crystal & space group & system & theory & substitutional energy [eV] \\
\hline
Ba3O9Ru2Zr & No. 194 & P_{O} (next to 2 Ru), on 1 of 18 sublattice sites & r2SCAN & 4.5 \\